elementary step MoO2NBr* → MoO2N* + Br* on β-Mo2N(001) (Mo/N termination) by harmonic transition-state theory on r2SCAN+rVV10//rev-vdW-DF2 (remark: the same calculation in rev-vdW-DF2 missed its lab check on barriers) => log10 of the forward rate constant in s⁻¹ at 200 °C 12.3, log10 of the forward rate constant in s⁻¹ at 300 °C 12.3, log10 of the forward rate constant in s⁻¹ at 400 °C 12.4, log10 kb (s⁻¹ per site, unit coverages) at 300 °C 9.2
PH3* → PH2* + H* on the Si-terminated tetragonal MoSi2(112) surface by harmonic transition-state theory on r2SCAN+rVV10//rev-vdW-DF2 (remark: the same calculation in rev-vdW-DF2 missed its lab check on barriers; the saddle has no imaginary mode on a rigid slab) => log10 of the forward rate constant in s⁻¹ at 200 °C 8.8, log10 of the forward rate constant in s⁻¹ at 300 °C 9.2, log10 of the forward rate constant in s⁻¹ at 400 °C 9.5, log10 kb (s⁻¹ per site, unit coverages) at 300 °C 1.4, reactive sticking coefficient at 300 °C (log10) -0.3